First-principles data

| Crystal | Space group | Functional | Heat of formation [eV/atom] |
|---|---|---|---|
| Y2O2(CO3) | Cmcm | r²SCAN | -3.06 |
| tetragonal Na₂Ba₃Sc₂O₅Se₂ | No. 139 | r²SCAN | -2.82 |
| tetragonal SmRuGe | No. 129 | GGA-PBEsol | -0.69 |
| Re2Pd2Ag | P-3m1 | r²SCAN | -0.02 |
| trigonal PdHg₂ | No. 164 | r²SCAN | -0.02 |
| BaCd2P2 | P-3m1 | r²SCAN+rVV10 | -0.76 |
| NbSiSb | I4/mmm | r²SCAN | -0.27 |
| monoclinic CrUO₅(SO₄) | No. 14 | r²SCAN+rVV10 | -2.11 |
| tetragonal RbCeO₂F | No. 123 | r²SCAN+rVV10 | -3.27 |
| CoSn17Se35Br | Cm | r²SCAN+rVV10 | -0.44 |
| cubic YTiPt₂ | No. 225 | GGA-PBE | -0.85 |
| monoclinic Rh₇Si₆Te₈ | No. 14 | r²SCAN | -0.53 |